Calculated properties

At the DFT-r2SCAN level, the 11 O atoms (those within 4 Å of the defect) at an O vacancy holding one H (charge +1; as H on metal; the missing O was bonded to 1 Ga and 2 Zn; nearest metals Zn at 2.1 Å, Ga at 2.2 Å, Zn at 2.5 Å, Zn at 3.3 Å and Ga at 3.8 Å) in amorphous InGaZnO4 of low density (5.53 g/cm³) (remark: not checked against measurements; a learned potential made the glass; includes a lasting rearrangement of the glass; without the cell's charged background, about 0.2 eV higher per unit of positive charge) shows a mean initial-state O 1s binding-energy shift (relative to the same atoms without the defect) of 0.16 eV.